DFT results

Crystal & Symmetry & Theory & Shortest Cd nearest-neighbour distance [Å] & Longest center-to-vertex distance in the Cd coordination polyhedron [Å] \\
\hline
Cd₃S₂Se & No. 10 & GGA-PBEsol & 2.689 & 2.801 \\
Ba₃Cd₂As₄ & No. 12 & GGA-PBE & 2.779 & 2.865 \\
MgCdZn₂S₄ & No. 6 & GGA-PBE & 2.545 & 2.556 \\
CdMnSSe & Cm & GGA-PBEsol & 2.519 & 2.636 \\
CdAlGaS₄ & No. 3 & GGA-PBE & 2.568 & 2.570 \\